ScInSe2 (P6_3/mmc, hexagonal)
functional: DFT-r2SCAN
volume: 25 Å³ per atom

InYAl (P63/mmc)
functional: MACE-MPA-0 (machine-learned potential)
volume: 24 Å³ per atom

Ti2Ni5Pd (I4/mmm, tetragonal)
functional: DFT-PBEsol
volume: 12 Å³ per atom

InAl4SbP4 (Cm, monoclinic)
functional: DFT-PBEsol
volume: 23 Å³ per atom

Mg3Mn3Se4Te2 (P3m1), +2% biaxial strain in the (0001) plane
functional: DFT-PBEsol
remark: not the ground state
volume: 28 Å³ per atom

WInO4 (Cmmm, orthorhombic), +2% isotropic strain within the (001) plane
functional: vdW-DF-cx
volume: 13 Å³ per atom

Ba2CoAgC (P4/mmm, tetragonal)
functional: DFT-HSE06
volume: 25 Å³ per atom

SrAgO2 (P4/mmm)
functional: PBEsol+D3(BJ)
volume: 14 Å³ per atom